DFT results

amorphous SiO₂ surface bearing 4.1 OH groups per nm², reaction [C2H2N3]* + HfCl4 → Cl* + [C2H2N3]HfCl3 at a full inhibitor layer of 1,2,4-triazole (bound by triazole + OH* → C2H2N3* + H2O; 3.4 per nm²), less one molecule per cell,, in-plane cell area 1.45 nm², pressure of the gas 10 Pa by transition-state theory on rev-vdW-DF2//r²SCAN+rVV10 (remark: not checked against measurements; one patch of a glass that a learned potential made; the slab has a lower form; with estimated vibrations) -> log10 of net reaction events per site per second at 150 °C, disregarding competing reactions -5.4, log10 of net reaction events per site per second at 250 °C, disregarding competing reactions -2.6, log10 of net reaction events per site per second at 350 °C, disregarding competing reactions -2.4